{"formula": "BiIrTi6", "sg": "Pm-3, No. 200", "xc": "r2SCAN", "density of states within about 0.4 eV of the Fermi energy [states/eV per atom]": 1.041}